DFT results

monolayer GaInSe2Te in the α-In2Se3 structure (bottom to top: Se-Ga-Te-In-Se) (relaxed from a polar start, fourfold metal below and sixfold above) was studied in HSE06 on r2SCAN+rVV10 geometries (remark: not checked against measurements; rough, as the gap is nearly or fully closed; another form is lower than the polar one), where its valence band edge E_v at the zone centre relative to the vacuum above the top surface equals -5.785 eV and its conduction band minimum at Γ relative to the top vacuum level equals -5.756 eV.
Within r2SCAN meta-GGA, an O atom (bonded to 1 In and 2 Ga; 2.76 Å from the defect) at an O vacancy (charge 0; the missing O was bonded to 3 Ga; nearest metals Ga at 1.4 Å, Ga at 1.7 Å, Ga at 2.8 Å, Ga at 3.1 Å and Ga at 3.3 Å) in amorphous indium-gallium oxide (1:5 In:Ga) (remark: such values missed their lab check; a learned potential made the glass; includes a lasting rearrangement of the glass) is found to have a ¹⁷O C_Q of 6.18 MHz and a quadrupole asymmetry parameter η of 0.43.
The point defect Ni(Zr) in baddeleyite (ZrO2) (charge -2, spin 1, about C1 symmetry, nucleus: O with 3 Zr at 2.11 to 2.21 Å and 1 Ni at 2.21 Å, 2.21 Å from the atom with the most spin) was studied in HSE06 hybrid DFT, where its ¹⁷O isotropic hyperfine coupling constant equals -15.1 MHz, its A_dip(¹⁷O) (A∥ = A_iso + 2A_dip) equals -2.95 MHz, its quadrupolar coupling constant χ of oxygen-17 equals -1.22 MHz, its η equals 0.34, its site spin magnetisation (Voronoi-cell integration) equals 0.027 electrons and its s-projected spin magnetization within the atom's PAW sphere equals 0.003 electrons.
Within HSE06 hybrid DFT, the point defect As(Se) in Ge4SeS3 in No. 2 (an ordered alloy) (remark: not checked against measurements) is found to have a (0/−) CTL above the VBM of 0.30 eV and a (0/−) CTL below the CBM of 1.33 eV.
Within HSE06 hybrid DFT, an O vacancy in amorphous In-Zn oxide (In:Zn = 1:2) (mean over 9 sites with 1 In + 3 Zn around the O site) (remark: a learned potential made the glass; not checked against measurements) is found to have an E_a,min (single vacancy hop, q = +2) of 0.64 eV.
A gain peak (mostly the C-H stretch of CH3 bonded to N) in the infrared difference spectrum (after less before, reacting groups only, field normal to the surface, 20 cm-1 line width) of the step SiMe3(NMe2) → SiMe3* + NMe2* on bare Cu(111) (0.9 nm² cell) was studied in r2SCAN+rVV10 (remark: not checked against measurements; the product may have lower forms), where its ΔI_IR gained per cell (equal-height single line) equals 59 km/mol.
A C atom (in C8H26N4Zr; bonded to 3 H and N; one of 8 alike) of reacted Zr(NMe2)4 (turned into C8H26N4Zr (with H2 from the slab, on O)) on hydroxylated monoclinic HfO2(001) surface (7.6 bridging OH/nm²) (coverage 0.95 per nm²) was studied in r2SCAN ΔSCF on r2SCAN+rVV10 geometries (remark: its lab check passed, but had no case like this; other products may be lower), where its BE(C 1s) relative to E_vac of the surface prior to adsorption (single-line experimental calibration) equals 291.28 eV.
Within HSE06 ΔSCF on r2SCAN geometries, a Sc(Hf)-Mg(Hf) pair in HfZrO4 in No. 7 (polar orthorhombic phase, Hf and Zr in alternate (001) planes, charge -1, atom: Mg with 7 O at 1.98 to 2.39 Å, part of the defect) (remark: such values missed their lab check, which had only other elements; the frozen core may make Mg's shifts 10 to 20% too large) is found to have a Mg 2p core-level binding energy shift relative to substitutional Mg on the Hf site in charge state -2 of 0.02 eV.
Within HSE06 hybrid DFT, a dangling bond of Ge3≡Ge• type near the Ge(111)/GeO2 interface (0.8 Å into the Ge from interface 2, Fermi level at the VBM of Ge, against H2 molecules) (remark: one site in one model; not checked against measurements) is found to have a ΔE_f (q = +1) from the H-terminated site of 1.03 eV, a ΔE_f (q = 0) from the H-terminated site of 0.83 eV and a ΔE_f (q = -1) from the H-terminated site of 0.99 eV.
Within r2SCAN meta-GGA, the point defect Rh(P) in MoP in No. 187 (remark: not checked against measurements) is found to have a defect formation energy of dissolved Rh, chemical potentials fixed by bulk Rh and bulk P of 3.60 eV.
A Ga atom (bonded to 5 O; 2.54 Å from the defect) at an O vacancy holding one H (charge +1; as H on metal; the missing O was bonded to 2 In and 2 Ga; nearest metals Ga at 1.9 Å, In at 2.3 Å, Ga at 2.5 Å, In at 2.8 Å and Ga at 3.6 Å) in amorphous 2:3:1 indium-gallium-zinc oxide was studied in r2SCAN meta-GGA (remark: such values missed their lab check; a learned potential made the glass), where its ⁷¹Ga quadrupolar coupling constant C_Q equals 23.7 MHz and its quadrupole asymmetry parameter η equals 0.31.
Within HSE06 on r2SCAN geometries, an In atom (with a share of the trapped electrons; neighbours O at 2.11, 2.22, 2.31 and 2.45 Å; nearest metal Ga at 2.69 Å; 3.39 Å from the defect) at interstitial H (charge -1; as a hydroxyl; nearest metals Ga at 2.4 Å, Ga at 2.5 Å, Ga at 2.7 Å, Ga at 2.8 Å and In at 3.2 Å) in amorphous indium-gallium oxide (1:2 In:Ga) (remark: such values missed their lab check, which had only other elements; a learned potential made the glass; it may ionize in a larger cell; metals trap two of the electrons, and in HSE06 such forms are almost never as stable as charge +1) is found to have a QCC C_Q for In-115 of -457 MHz and a quadrupole asymmetry parameter η of 0.17.
Within r2SCAN+rVV10, a surface Ru atom (bonded to 9 Ru, and to C of the adsorbate; 1.1 Å below the adsorbate-free surface's top heavy atom) beside intact adsorbed CF on Ru(0001)-(2×2) with 0.25 ML of O in hcp sites (coverage 0.99 per nm²) (remark: at best metastable, as a reacted form is lower) is found to have a shortest Ru–Ru bond length of 2.61 Å, an upper end of the Ru–Ru bond-length range of 2.75 Å and a Ru–C bond length to the adsorbate of 2.00 Å.
An O atom (bonded to 2 Ga and 1 Zn; 2.85 Å from the defect) at an O vacancy holding one H (charge +1; as H on metal; the missing O was bonded to 3 Ga; nearest metals Ga at 1.9 Å, Ga at 2.0 Å, Ga at 2.1 Å, Ga at 3.0 Å and Ga at 3.5 Å) in amorphous gallium-zinc oxide (5:1 Ga:Zn) was studied in r2SCAN meta-GGA (remark: not checked against measurements; a learned potential made the glass; without the cell's charged background, about 0.2 eV higher per unit of positive charge; with the core hole its sign may differ), where its initial-state O 1s core-level shift (CLS) from the mean O binding energy in the defect-free film equals -0.45 eV and its initial-state ΔBE(O 1s) vs. the same atom without the defect equals 0.06 eV.
An O atom (bonded to 2 In and 1 Ga; 3.42 Å from the defect) at an O vacancy (charge +2; the missing O was bonded to 2 Ga and 1 Zn; nearest metals Ga at 2.0 Å, Zn at 2.5 Å, Zn at 3.1 Å, Ga at 3.2 Å and Zn at 3.4 Å) in amorphous 1:3:6 indium-gallium-zinc oxide was studied in r2SCAN meta-GGA (remark: not checked against measurements; a learned potential made the glass; includes a lasting rearrangement of the glass; without the cell's charged background, about 0.2 eV higher per unit of positive charge; with the core hole its sign may differ), where its initial-state O 1s core-level shift (CLS) from the mean O binding energy in the defect-free film equals -0.34 eV and its initial-state ΔBE(O 1s) vs. the same atom without the defect equals 0.18 eV.
Within PW6B95-D3(BJ)//ωB97X-D3(BJ), the bimolecular gas-phase addition step GeH4 + RuO4 → RuO2(GeH3O)(OH) (remark: not checked against measurements) is found to have an activation enthalpy ΔH‡ at 298 K for the singlet pathway from isolated reactants of 19.0 kJ/mol.
Within HSE06 hybrid DFT, a v(N)-Hf(Si) pair in β-Si3N4 (on the N site with 3 Si neighbours at a mean 1.73 Å, net spin 0 μB at charge +3 and 1 μB at charge +2, in a metastable form at charge +2) (remark: one charge is never the lowest (negative U); one vibration describes it poorly; such barriers missed their lab check, and real ones can be far lower) is found to have a nonradiative electron capture barrier in the Marcus approximation, charge state +3 before capture of 1.85 eV, a classical h⁺ capture barrier (CCD curve crossing, q_initial = +2) of 0.27 eV and an E_b (Marcus), hole capture, q = +2 of 0.22 eV.
Mg on B's site next to a vacancy of N in BN in F-43m (charge +2, atom: B with 3 N at 1.46 Å, 1.9 Å from the defect) was studied in HSE06 ΔSCF on r2SCAN geometries (remark: such values missed their lab check, which had only other elements), where its B 1s binding energy shift with respect to the pristine bulk equals 2.04 eV.
Within r2SCAN-D4//ωB97X-D3(BJ), the gas-phase dissociative ionization e⁻ + Pt(OH)(Me-amd) → Pt(Me-amd)⁺ + OH + 2 e⁻ (Me-amd: N,N'-dimethylacetamidinato) (remark: not checked against measurements) is found to have a thermodynamic threshold energy at 0 K of 10.46 eV.
Within ωB97M-V/SMD//B3LYP-D4, the aqueous cleavage of the Si-O bond of Si(OH)2-O in the ring Si(OH)2O(SiH2O) (a cluster model of strained SiO2) by two HF (3 further explicit waters, etchant at 1 mol/L, its parts already together, associative path) (remark: this method missed its lab check) is found to have a largest free energy barrier at 25 °C measured from the reactants or any preceding minimum of 32.6 kJ/mol and a common logarithm of the transition-state theory (TST) rate per bond per second with 1 molar pre-associated etchant at 25 °C of 7.1.
Within r2SCAN on HSE06 geometries, Mn on Al's site in alpha-Al2O3 in R-3c (charge +1, spin 3/2, about C3 symmetry, nucleus: Al with 6 O at 1.85 to 1.97 Å, 3.49 Å from the atom with the most spin, mean of 3 alike) is found to have a site spin magnetisation (Voronoi-cell integration) of 0.001 electrons.
Within HSE06 ΔSCF on r2SCAN+rVV10 geometries, a surface Si atom (bonded to 3 Ge, and to N of the adsorbate; 0.4 Å below the adsorbate-free surface's top heavy atom) beside reacted HfCp(NMe2)3 (split into C9H17HfN2 (on Ge) and C2H6N (on Si)) on bare Si0.5Ge0.5(100), with buckled dimers (p(2×2)) (coverage 0.82 per nm²) (remark: its lab check passed, but had no case like this; one random arrangement of the alloy; other products may be lower) is found to have a BE(Si 2p3/2) relative to E_vac of the surface prior to adsorption (single-line experimental calibration) of 104.61 eV and a Si 2p3/2 core-level shift with respect to the substrate line of 0.39 eV.
A v(C)-N(C) pair in cubic diamond (C) (charge 0, spin 1/2, about Cs symmetry, nucleus: C with 4 C at 1.54 to 1.57 Å, 4.4 Å from the atom with the most spin, mean of 2 alike) was studied in DD-PBE0 on HSE06 geometries (remark: may be spin-contaminated), where its ¹³C Fermi contact term a equals -23.2 MHz, its ¹³C anisotropic hyperfine parameter b (A∥ = a + 2b) equals -3.65 MHz and its site spin magnetisation (Voronoi-cell integration) equals -0.029 electrons.
Within PBE0-D3(BJ) on r2SCAN+rVV10 geometries, the reaction Ge-S + H2 → Ge-H + H-S of one molecule with one Ge-S bond in amorphous GeS2 (at one 2.33 Å bond picked for a low transition state, with the attacked Ge bonded to 4 S, and the leaving S to 3 Ge at angles of 76° and 81° to the bond) (remark: a learned potential made the glass; a higher saddle may lie on the way) is found to have a theoretical HOMO–LUMO gap of the transition-state cell at Γ of 3.28 eV.